Simulation summary

Within G0W0@r2SCAN, YAl2Ge2 (space group P-3m1) is found to have an inelastic lifetime τ of 2 eV electrons in the G0W0 approximation of 7.2 fs, a single-shot GW inelastic MFP of excited electrons at 2 eV of 4.5 nm, a single-shot GW inelastic MFP of excited electrons at 5 eV of 1.24 nm, a G0W0 hole lifetime at 2 eV of 17.5 fs and a hot-hole inelastic mean free path λ$_{h}$ at 2 eV from one-shot GW of 10.0 nm.